First-principles data

## wurtzite BeO in P6$_3$mc, No. 186, vacancy-assisted diffusion of substitutional fluorine on oxygen sites, path: the lowest for long-range travel within one plane, charge +1
PBEsol results
remark: a rival form or path lies close; not checked against measurements
migration volume (positive if pressure raises the barrier): 3.8 Å³
slope of the migration barrier with tensile biaxial strain in the (001) plane: -103 meV/%
slope of the migration barrier with tensile strain under uniaxial stress along [100] (minimum over orientations): -59 meV/%
slope of the migration barrier with tensile strain under uniaxial stress along [100] (maximum over orientations): 3 meV/%

## CaF$_2$ in Fm$\bar{3}$m, No. 225, N$_{i}$ diffusion, path: the lowest for long-range travel, charge -1
PBEsol results
remark: a rival form or path lies close; not checked against measurements
migration volume (positive if pressure raises the barrier): 5.7 Å³

## A-La$_2$O$_3$, Pt$_{i}$ diffusion, path: the lowest for long-range travel within one plane, charge +2
r²SCAN results
remark: a rival form or path lies close; not checked against measurements
migration volume (positive if pressure raises the barrier): 2.9 Å³
slope of the migration barrier with tensile biaxial strain in the (001) plane: 10 meV/%
slope of the migration barrier with tensile strain under uniaxial stress along [100] (minimum over orientations): -35 meV/%
slope of the migration barrier with tensile strain under uniaxial stress along [100] (maximum over orientations): 49 meV/%

## zinc blende GaAs in F$\bar{4}$3m, No. 216, vacancy-assisted diffusion of substitutional selenium on arsenic sites, path: the lowest for long-range travel, charge -2
HSE06 results
remark: a rival form or path lies close; the same calculation in r2SCAN missed its lab check
migration volume (positive if pressure raises the barrier): -11.1 Å³
slope of the migration barrier with tensile biaxial strain in the (001) plane (minimum over orientations): -32 meV/%
slope of the migration barrier with tensile biaxial strain in the (001) plane (maximum over orientations): 136 meV/%
slope of the migration barrier with tensile strain under uniaxial stress along [110] (minimum over orientations): -99 meV/%
slope of the migration barrier with tensile strain under uniaxial stress along [110] (maximum over orientations): 160 meV/%

## θ-Al$_2$O$_3$, Pt$_{i}$ diffusion, path: the lowest for long-range travel along one line, charge +2
r²SCAN results
remark: a rival form or path lies close; not checked against measurements
migration volume (positive if pressure raises the barrier): -2.3 Å³
slope of the migration barrier with tensile biaxial strain in the (001) plane: 115 meV/%
slope of the migration barrier with tensile strain under uniaxial stress along [100]: -125 meV/%

## theta-TaN in P$\bar{6}$m2, No. 187, vacancy-assisted diffusion of substitutional sulfur on nitrogen sites, path: the lowest for long-range travel within one plane
PBEsol results
remark: a rival form or path lies close; not checked against measurements
migration volume (positive if pressure raises the barrier): 2.0 Å³
slope of the migration barrier with tensile biaxial strain in the (001) plane: -76 meV/%
slope of the migration barrier with tensile strain under uniaxial stress along [100] (minimum over orientations): -72 meV/%
slope of the migration barrier with tensile strain under uniaxial stress along [100] (maximum over orientations): 64 meV/%

## fcc Ni, vacancy-assisted diffusion of substitutional manganese on nickel sites, path: the lowest for long-range travel
RPBE results
remark: a rival form or path lies close; this method missed its lab check
migration volume (positive if pressure raises the barrier): 1.8 Å³
slope of the migration barrier with tensile biaxial strain in the (111) plane (minimum over orientations): -32 meV/%
slope of the migration barrier with tensile biaxial strain in the (111) plane (maximum over orientations): -26 meV/%
slope of the migration barrier with tensile strain under uniaxial stress along [100] (minimum over orientations): -78 meV/%
slope of the migration barrier with tensile strain under uniaxial stress along [100] (maximum over orientations): 38 meV/%

## 3C-SiC, Pt$_{i}$ diffusion, path: the lowest for long-range travel, charge +2
PBEsol results
remark: a rival form or path lies close; not checked against measurements
migration volume (positive if pressure raises the barrier): -4.5 Å³
slope of the migration barrier with tensile biaxial strain in the (001) plane (minimum over orientations): -106 meV/%
slope of the migration barrier with tensile biaxial strain in the (001) plane (maximum over orientations): 325 meV/%
slope of the migration barrier with tensile strain under uniaxial stress along [110] (minimum over orientations): -119 meV/%
slope of the migration barrier with tensile strain under uniaxial stress along [110] (maximum over orientations): 301 meV/%

## HfO$_2$ in Pca2$_1$, No. 29, vacancy-assisted diffusion of substitutional sulfur on oxygen sites, path: the lowest for long-range travel along one line, charge 0
r²SCAN results
remark: a rival form or path lies close; energies and stresses disagree on it; not checked against measurements
migration volume (positive if pressure raises the barrier): 11.1 Å³

## c-BN, vacancy-assisted diffusion of substitutional fluorine on nitrogen sites, path: the lowest for long-range travel, charge +3
r²SCAN results
remark: the pair may not be bound; a rival form or path lies close; not checked against measurements
migration volume (positive if pressure raises the barrier): 3.4 Å³
slope of the migration barrier with tensile biaxial strain in the (001) plane (minimum over orientations): -357 meV/%
slope of the migration barrier with tensile biaxial strain in the (001) plane (maximum over orientations): 46 meV/%
slope of the migration barrier with tensile strain under uniaxial stress along [110] (minimum over orientations): -353 meV/%
slope of the migration barrier with tensile strain under uniaxial stress along [110] (maximum over orientations): 55 meV/%

## face-centered cubic Au, vacancy-assisted diffusion of substitutional molybdenum on gold sites, path: the lowest for long-range travel
PBEsol results
remark: this method missed its lab check
migration volume (positive if pressure raises the barrier): 3.8 Å³
slope of the migration barrier with tensile biaxial strain in the (111) plane (minimum over orientations): -26 meV/%
slope of the migration barrier with tensile biaxial strain in the (111) plane (maximum over orientations): -25 meV/%
slope of the migration barrier with tensile strain under uniaxial stress along [100] (minimum over orientations): -69 meV/%
slope of the migration barrier with tensile strain under uniaxial stress along [100] (maximum over orientations): 30 meV/%

## zircon-type HfSiO$_4$, Zr$_{i}$ diffusion, path: the lowest for long-range travel along one line, charge +4
HSE06 results
remark: a rival form or path lies close; not checked against measurements
migration volume (positive if pressure raises the barrier): 2.1 Å³
slope of the migration barrier with tensile biaxial strain in the (001) plane: -331 meV/%
slope of the migration barrier with tensile strain under uniaxial stress along [100]: -157 meV/%

## zinc blende GaP, vacancy-assisted diffusion of substitutional scandium on gallium sites, path: the lowest for long-range travel, charge -3
PBEsol results
remark: a rival form or path lies close; not checked against measurements
migration volume (positive if pressure raises the barrier): -0.7 Å³
slope of the migration barrier with tensile biaxial strain in the (001) plane (minimum over orientations): -40 meV/%
slope of the migration barrier with tensile biaxial strain in the (001) plane (maximum over orientations): 67 meV/%
slope of the migration barrier with tensile strain under uniaxial stress along [110] (minimum over orientations): -30 meV/%
slope of the migration barrier with tensile strain under uniaxial stress along [110] (maximum over orientations): 70 meV/%

## sinoite (Si$_2$N$_2$O), Sb$_{i}$ diffusion, path: the lowest for long-range travel along one line, charge -1
HSE06 results
remark: a rival form or path lies close; not checked against measurements
migration volume (positive if pressure raises the barrier): 7.8 Å³
slope of the migration barrier with tensile biaxial strain in the (001) plane: -119 meV/%
slope of the migration barrier with tensile strain under uniaxial stress along [100]: 18 meV/%

## zircon (ZrSiO$_4$), B$_{i}$ diffusion, path: the lowest for long-range travel, charge -1
HSE06 results
remark: a rival form or path lies close; not checked against measurements
migration volume (positive if pressure raises the barrier): -3.9 Å³
slope of the migration barrier with tensile biaxial strain in the (001) plane: 64 meV/%
slope of the migration barrier with tensile strain under uniaxial stress along [100] (minimum over orientations): 4 meV/%
slope of the migration barrier with tensile strain under uniaxial stress along [100] (maximum over orientations): 57 meV/%

## zinc blende AlAs in F$\bar{4}$3m, No. 216, Au$_{i}$ diffusion, path: the lowest for long-range travel, charge +1
r²SCAN results
remark: a rival form or path lies close; not checked against measurements
migration volume (positive if pressure raises the barrier): -3.4 Å³
slope of the migration barrier with tensile biaxial strain in the (001) plane: 17 meV/%
slope of the migration barrier with tensile strain under uniaxial stress along [110] (minimum over orientations): 5 meV/%
slope of the migration barrier with tensile strain under uniaxial stress along [110] (maximum over orientations): 11 meV/%